* bilayer of BiTeBr (Te-Bi-Br from the bottom) on BiTeBr (Br-Bi-Te from the bottom) in AcB BcA stacking, sites lettered from the bottom, anions in capitals: r²SCAN+rVV10 (remark: not checked against measurements) energy relative to AcB CaB stacking 101.68 meV per unit cell, distance from the top atomic plane of the lower layer to the bottom atomic plane of the upper layer 4.117 Å